DFT results

| Formula | Symmetry | Theory | Result |
|---|---|---|---|
| NiSnGe | F-43m | r2SCAN meta-GGA | mean Bader charge (Ni) -0.42 e; mean Bader charge (Sn) 0.51 e; mean Bader charge (Ge) -0.09 e |
| Sc4CoPd3 | P4/mmm | r2SCAN meta-GGA | mean Bader charge (Sc) 1.55 e; mean Bader charge (Co) -1.49 e; mean Bader charge (Pd) -1.57 e |
| chromium niobate | Pbcn | r2SCAN+U | mean Bader charge (Cr) 1.90 e; mean Bader charge (Nb) 2.91 e; mean Bader charge (O) -1.20 e |
| SrYCr2O8 | F222 | r2SCAN+U | mean Bader charge (Sr) 1.66 e; mean Bader charge (Y) 2.33 e; mean Bader charge (Cr) 2.16 e; mean Bader charge (O) -1.04 e |
| CdFeSnO4 | Imma | r2SCAN+U | mean Bader charge (Cd) 1.28 e; mean Bader charge (Fe) 1.46 e; mean Bader charge (Sn) 2.51 e; mean Bader charge (O) -1.32 e |
| RhIrCuSi | F-43m | r2SCAN meta-GGA | mean Bader charge (Rh) -0.42 e; mean Bader charge (Ir) -0.96 e; mean Bader charge (Cu) 0.33 e; mean Bader charge (Si) 1.05 e |
| CsCdVO4 | P2_1 | r2SCAN meta-GGA | mean Bader charge (Cs) 0.89 e; mean Bader charge (Cd) 1.34 e; mean Bader charge (V) 2.25 e; mean Bader charge (O) -1.12 e |
| pseudowollastonite-type strontium germanate | - | r2SCAN meta-GGA | mean Bader charge (Sr) 1.67 e; mean Bader charge (Ge) 2.42 e; mean Bader charge (O) -1.36 e |
| Sc3Pd3Zn2 | P6_3/mcm | r2SCAN meta-GGA | mean Bader charge (Sc) 1.47 e; mean Bader charge (Pd) -1.54 e; mean Bader charge (Zn) 0.12 e |
| Y4CoCu3 | Pmm2 | r2SCAN meta-GGA | mean Bader charge (Y) 1.47 e; mean Bader charge (Co) -1.57 e; mean Bader charge (Cu) -1.43 e |
| MgIn8Ga6 | R-3 | r2SCAN meta-GGA | mean Bader charge (Mg) 1.42 e; mean Bader charge (In) 0.15 e; mean Bader charge (Ga) -0.44 e |
| La7Pt3 | P63mc | r2SCAN meta-GGA | mean Bader charge (La) 0.90 e; mean Bader charge (Pt) -2.10 e |
| TiIr6Ga5 | Immm | r2SCAN meta-GGA | mean Bader charge (Ti) 1.61 e; mean Bader charge (Ir) -0.96 e; mean Bader charge (Ga) 0.83 e |
| HfNiIrSn | F-43m | r2SCAN meta-GGA | mean Bader charge (Hf) 1.70 e; mean Bader charge (Ni) -0.39 e; mean Bader charge (Ir) -1.71 e; mean Bader charge (Sn) 0.39 e |
| Sr2Pd4Ga3Si | P-4m2 | r2SCAN meta-GGA | mean Bader charge (Sr) 1.41 e; mean Bader charge (Pd) -0.90 e; mean Bader charge (Ga) 0.23 e; mean Bader charge (Si) 0.09 e |
| ZnMnCl6 | P-31m | r2SCAN+U+rVV10 | mean Bader charge (Zn) 1.22 e; mean Bader charge (Mn) 1.65 e; mean Bader charge (Cl) -0.48 e |
| C17H13BF2N2O | P-1 | r2SCAN+rVV10 | mean Bader charge (C) 0.15 e; mean Bader charge (H) 0.07 e; mean Bader charge (B) 2.45 e; mean Bader charge (O) -1.36 e; mean Bader charge (N) -1.39 e; mean Bader charge (F) -0.86 e |
| BaHf2CuAs4 | Cmcm | r2SCAN meta-GGA | mean Bader charge (Ba) 1.33 e; mean Bader charge (Hf) 1.85 e; mean Bader charge (Cu) 0.15 e; mean Bader charge (As) -1.30 e |
| BaAgIn5 | P4/mmm | r2SCAN meta-GGA | mean Bader charge (Ba) 1.04 e; mean Bader charge (Ag) -0.58 e; mean Bader charge (In) -0.09 e |
| BaNiGe | C2/m | r2SCAN meta-GGA | mean Bader charge (Ba) 1.23 e; mean Bader charge (Ni) -0.44 e; mean Bader charge (Ge) -0.79 e |
| Sc3AgAl | Cmcm | r2SCAN meta-GGA | mean Bader charge (Sc) 1.18 e; mean Bader charge (Ag) -1.64 e; mean Bader charge (Al) -1.62 e |
| TiCu | P4mm | r2SCAN meta-GGA | mean Bader charge (Ti) 0.96 e; mean Bader charge (Cu) -0.87 e |
| Cu2Ag3Zn7 | P2/m | r2SCAN meta-GGA | mean Bader charge (Cu) -0.10 e; mean Bader charge (Ag) -0.24 e; mean Bader charge (Zn) 0.13 e |
| CsLaO2 | P6_3/mmc | r2SCAN meta-GGA | mean Bader charge (Cs) 0.78 e; mean Bader charge (La) 2.06 e; mean Bader charge (O) -1.42 e |
| KAmW2O8 | C2/m | r2SCAN meta-GGA | mean Bader charge (K) 0.88 e; mean Bader charge (Am) 2.26 e; mean Bader charge (W) 3.06 e; mean Bader charge (O) -1.16 e |
| Bi8Te3 | R-3m | r2SCAN+rVV10 | mean Bader charge (Bi) 0.20 e; mean Bader charge (Te) -0.54 e |
| Ba2Pd3Ge5 | Ibam | r2SCAN meta-GGA | mean Bader charge (Ba) 1.25 e; mean Bader charge (Pd) -0.62 e; mean Bader charge (Ge) -0.13 e |
| Ba4SbN | C2/c | r2SCAN+rVV10 | mean Bader charge (Ba) 0.95 e; mean Bader charge (Sb) -1.93 e; mean Bader charge (N) -1.84 e |
| BaPdGe2 | Cmcm | r2SCAN meta-GGA | mean Bader charge (Ba) 1.26 e; mean Bader charge (Pd) -0.69 e; mean Bader charge (Ge) -0.29 e |
| Co3Ni3Cu | P63/m | r2SCAN meta-GGA | mean Bader charge (Co) 0.14 e; mean Bader charge (Ni) -0.10 e; mean Bader charge (Cu) -0.11 e |
| Sc8CuC4 | I4/m | r2SCAN meta-GGA | mean Bader charge (Sc) 1.46 e; mean Bader charge (Cu) -2.10 e; mean Bader charge (C) -2.39 e |
| MnPd14Zn | Amm2 | r2SCAN meta-GGA | mean Bader charge (Mn) 0.94 e; mean Bader charge (Pd) -0.10 e; mean Bader charge (Zn) 0.49 e |